Calculated properties

Crystal & Space group & Theory & Result \\
\hline
GeSc$_3$ & P4$_2$/n, no. 86 & r2SCAN & transport spin polarisation P$_t$ (negative for minority spin) -13 %; minimum plasma frequency over all directions 1.01 eV; intraband plasma frequency maximised over crystal directions 1.73 eV; ρλ 41.0 10⁻¹⁶ Ω m²; ρλ along the best axis 24.6 10⁻¹⁶ Ω m²; ρλ figure of merit along the least favorable axis 61.4 10⁻¹⁶ Ω m² \\
C$_2$GaTi$_3$ MAX phase & - & r2SCAN & transport spin polarisation P$_t$ (negative for minority spin) 0.00 %; minimum plasma frequency over all directions 1.85 eV; intraband plasma frequency maximised over crystal directions 4.21 eV; ρλ 18.4 10⁻¹⁶ Ω m²; ρλ along the best axis 13.6 10⁻¹⁶ Ω m²; ρλ figure of merit along the least favorable axis 62.5 10⁻¹⁶ Ω m² \\
SnTlY & I4$_1$/amd, no. 141 & r²SCAN+rVV10 & transport spin polarisation P$_t$ (negative for minority spin) 0.00 %; rms Fermi velocity 6.37 10⁵ m/s; minimum plasma frequency over all directions 3.34 eV; ρλ 20.7 10⁻¹⁶ Ω m²; ρλ along the best axis 17.7 10⁻¹⁶ Ω m²; ρλ figure of merit along the least favorable axis 31.7 10⁻¹⁶ Ω m² \\
Al$_3$Au$_3$Sr & Pmmn, no. 59 & r2SCAN & transport spin polarisation P$_t$ (negative for minority spin) 0.00 %; minimum plasma frequency over all directions 3.40 eV; intraband plasma frequency maximised over crystal directions 5.83 eV; ρλ 17.7 10⁻¹⁶ Ω m²; ρλ along the best axis 11.9 10⁻¹⁶ Ω m²; ρλ figure of merit along the least favorable axis 31.6 10⁻¹⁶ Ω m² \\
Au2Cd3In & P3m1 & r2SCAN & transport spin polarisation P$_t$ (negative for minority spin) 0.00 %; minimum plasma frequency over all directions 7.03 eV; intraband plasma frequency maximised over crystal directions 8.33 eV; ρλ 10.6 10⁻¹⁶ Ω m²; ρλ along the best axis 9.6 10⁻¹⁶ Ω m²; ρλ figure of merit along the least favorable axis 13.0 10⁻¹⁶ Ω m² \\
Sb$_3$Se$_2$Te$_2$ & C2/m, no. 12 & r²SCAN+rVV10 & transport spin polarisation P$_t$ (negative for minority spin) 0.00 %; rms Fermi velocity 7.48 10⁵ m/s; minimum plasma frequency over all directions 2.85 eV; ρλ 21.8 10⁻¹⁶ Ω m²; ρλ along the best axis 14.9 10⁻¹⁶ Ω m²; ρλ figure of merit along the least favorable axis 41.7 10⁻¹⁶ Ω m² \\
GaPdSc & Pnma, no. 62 & r2SCAN & transport spin polarisation P$_t$ (negative for minority spin) 0.00 %; minimum plasma frequency over all directions 3.56 eV; intraband plasma frequency maximised over crystal directions 5.57 eV; ρλ 13.4 10⁻¹⁶ Ω m²; ρλ along the best axis 9.5 10⁻¹⁶ Ω m²; ρλ figure of merit along the least favorable axis 21.7 10⁻¹⁶ Ω m² \\
Bi2Ge3S6 & R3m & r²SCAN+rVV10 & transport spin polarisation P$_t$ (negative for minority spin) 0.00 %; rms Fermi velocity 3.13 10⁵ m/s; minimum plasma frequency over all directions 0.57 eV; ρλ 85.9 10⁻¹⁶ Ω m²; ρλ along the best axis 61.1 10⁻¹⁶ Ω m²; ρλ figure of merit along the least favorable axis 449.7 10⁻¹⁶ Ω m² \\